Within r2SCAN meta-GGA, AlGaO₃ in Pna2₁ is found to have a C11 of 395 GPa, a C12 of 167 GPa, a C13 of 134 GPa, a C22 of 323 GPa, a C23 of 130 GPa and a C33 of 328 GPa. Within r2SCAN meta-GGA, La₃Ni₃Zn in Cmcm is found to have a C11 of 99.2 GPa, a C12 of 61.9 GPa, a C13 of 60.0 GPa, a C22 of 85.5 GPa, a C23 of 64.0 GPa and a C33 of 78.2 GPa. Within r2SCAN meta-GGA, Ba₄Ge₃In in Pmm2 is found to have a C44 of 16.0 GPa, a C55 of 12.6 GPa and a C66 of 33.2 GPa. Within r2SCAN+U, Cr₃O₂₄P₆Ti in P1 is found to have a C45 of 1.3 GPa, a C46 of -1.6 GPa and a C56 of -5.1 GPa. Within r2SCAN meta-GGA, EuSi6 in Cmcm is found to have a C44 of 46.3 GPa, a C55 of 65.8 GPa and a C66 of 56.2 GPa. Au₂Si₄Sr₃ in C2/m was studied in r2SCAN meta-GGA, where its C44 equals 43.6 GPa, its C55 equals 50.4 GPa, its C66 equals 41.5 GPa, its C15 equals -11.0 GPa, its C25 equals -14.9 GPa and its C35 equals -19.4 GPa. A15 PtV₃ was studied in r2SCAN meta-GGA, where its C11 equals 411 GPa, its C12 equals 113 GPa and its C44 equals 93.5 GPa. BiCr2SbO8 in Cmmm was studied in r2SCAN+U, where its C11 equals 469 GPa, its C12 equals 16.1 GPa, its C13 equals 134 GPa, its C22 equals 392 GPa, its C23 equals 145 GPa and its C33 equals 428 GPa.